First-principles data

crystal & symmetry & case & functional & remark & result & expt. \\
\hline
tetragonal V$_3$Si & P4$_2$/n & - & r²SCAN & - & width of the spectral range with hyperbolic behavior 0.00 eV; CIELAB chroma C*$_{ab}$ 2; L* 80; redness (a*) 1; colour coordinate b* 2; smallest eigenvalue of the plasma frequency tensor 1.21 eV & - \\
rhombohedral ordered Hf$_{0.25}$Zr$_{0.75}$N & R$\bar{3}$m & - & GGA-PBEsol & - & formation energy per atom -1.92 eV per atom & - \\
orthorhombic Y$_4$BSe$_3$ & Cmmm & - & r2SCAN, from the optical spectrum & - & free-carrier plasma frequency ω$_p$ 3.44 eV & - \\
rhombohedral ordered Ge$_{0.125}$Si$_{0.875}$ & R3m & - & HSE & - & volume per atom 20.4 Å³ per atom & - \\
SbTeSe3 & P-1 & (100) surface & r2SCAN+rVV10 & - & surface formation energy 0.29 J m⁻² & - \\
triclinic ordered Hf$_{0.75}$Zr$_{0.25}$O$_2$ & P1 & - & r²SCAN & - & volume per atom 11.2 Å³ per atom & - \\
rhombohedral CaSn$_4$Te$_5$ & R$\bar{3}$m & temperature: 900, bands: hse06, carriers: electrons, doping: 19 & strained cells' stresses (r2SCAN+rVV10) & - & longitudinal modulus M passed to AMSET 85 GPa & - \\
monoclinic Na$_2$MgGeO$_4$ & Pc & - & Boltzmann equation in r2SCAN & - & fractional contribution of intermode tunnelling to κ$_{ph}$ at room temperature from the phonon Boltzmann equation in r2SCAN 5.83 %; ratio of largest to smallest principal lattice thermal conductivity at room temperature from the phonon Boltzmann equation at the r²SCAN level 1.45; worst-direction phonon thermal conductivity k$_{ph}$ at room temperature (Boltzmann transport, r2SCAN) 6.23 W m-1 K-1; mean relative phonon linewidth at room temperature (BTE, r2SCAN) 1.85 %; average lattice thermal conductivity at room temperature from the Boltzmann transport equation with r2SCAN 7.45 W m-1 K-1 & - \\
tetragonal ordered Pd$_3$Ga$_{0.5}$Al$_{0.5}$ & P4/mmm & (113) face & r²SCAN & - & surface formation energy 1.43 J m⁻² & - \\
α′-NaV$_2$O$_5$ & - & - & r2SCAN+U & - & maximum local magnetic moment 0.39 μB; μ$_{0M}$ 0.00 T; lowest energy among non-FM spin configurations, referenced to FM -8 meV per magnetic atom & - \\
monoclinic Bi$_2$TeO$_6$ & P2$_1$/c & - & r2SCANh & - & calculated lowest direct bandgap 3.12 eV; calculated SOC-corrected band gap 3.02 eV; density 9.01 g cm⁻³ & - \\
Ti3TlN & Cmcm & - & Eliashberg theory (on r2SCAN's linear response, with PBEsol's spin-orbit correction) & - & λ × mean-squared phonon energy from r2SCAN (SOC correction included, if any) 370 meV²; logarithmic moment ω$_{log}$ of the Eliashberg spectral function at the r2SCAN level, after any spin-orbit correction 22.7 meV & - \\
monoclinic Mg$_2$CdTe$_3$ & Cc & - & HSEsol & without LO-TO splitting & ω$_{max}$(Γ) 268 cm-1 & - \\
CsLaSe2 & R-3m & (10-14) surface & r²SCAN & - & surface formation energy 0.31 J m⁻² & - \\
CuGeAsTe & R3m & (01-12) surface & r²SCAN & - & surface formation energy 0.33 J m⁻² & - \\
tetragonal ordered GaSb$_{0.5}$As$_{0.5}$ & I$\bar{4}$2d & - & HSE06+D3 & without LO-TO splitting & ω$_{max}$(Γ) 273 cm-1 & - \\
rhombohedral ZnHfO$_3$ & R$\bar{3}$c & - & r²SCAN & - & formation energy per atom -2.86 eV per atom & - \\
monoclinic FeO & C2/c & - & Boltzmann equation in the hybrid HSE06 & without scattering by spins & ratio of largest to smallest principal lattice thermal conductivity at room temperature from the phonon Boltzmann equation at the HSE06 level 1.54; phonon thermal conductivity κ$_{ph}$ in the direction where it is lowest, from the Boltzmann equation with HSE06 at room temperature 6.09 W m-1 K-1; HSE06 lattice thermal conductivity κ$_{lat}$ at room temperature, averaged over x, y and z 8.2 W m-1 K-1 & FeO (wustite, Fm-3m): thermal conductivity = 10 W/(m K) (296 K) \\
triclinic Mn$_3$Cr(PO$_4$)$_4$ & P1 & temperature: 300 & r2SCAN+U & - & r2SCAN+U BTE 4ph share of heat-carrying phonon scattering at room temperature 7.0 %; MFP above which phonons contribute half of κ$_L$ at room temperature from the Boltzmann transport equation with r²SCAN+U 38.0 nm & - \\
orthorhombic Ti$_2$BN & Cmcm & (010) face & r2SCAN+rVV10 & - & surface formation energy 2.28 J m⁻² & - \\
forsterite (Mg2SiO4) & Pnma & - & r²SCAN & - & κ$_{ph}$,a (300 K, r2SCAN BTE) 6.55 W m-1 K-1; BTE-calculated b-direction phonon thermal conductivity κ$_{ph}$ at room temperature in r2SCAN 12.05 W m-1 K-1; lattice thermal conductivity along the c axis at room temperature (BTE, r2SCAN) 13.91 W m-1 K-1; phonon MFP at 50% of cumulative κ$_L$ at room temperature from the Boltzmann transport equation with r2SCAN 29.8 nm; isotope-pure κ$_{ph}$ at room temperature, averaged over directions (BTE, r2SCAN) 11.06 W m-1 K-1; four-phonon (4ph) share of scattering among the phonons responsible for heat transport at room temperature from the Peierls–Boltzmann equation in r2SCAN 4.1 % & thermal conductivity = 3.3 W/(m K) (forsterite, ceramic) \\
triclinic Sr$_{12}$Fe$_8$O$_{27}$ & P$\bar{1}$ & - & r2SCAN+U & - & MFP above which phonons contribute half of κ$_L$ at room temperature from the Boltzmann transport equation with r²SCAN+U 29.8 nm; r2SCAN+U BTE 4ph share of heat-carrying phonon scattering at room temperature 5.1 % & - \\
Ca2Al2O5 & Ima2 & - & HSE & - & lattice thermal conductivity along the most conductive direction at room temperature from the Boltzmann transport equation with HSE06 5.62 W m-1 K-1 & - \\
orthorhombic Pd$_2$GaTe & Pmmn & - & r2SCAN+rVV10 & - & density 9.09 g cm⁻³; decomposition energy (negative if stable) 109 meV/atom; cohesive energy 4.04 eV per atom; electronic density of states at the Fermi level N(E$_F$) 0.40 per eV per atom & - \\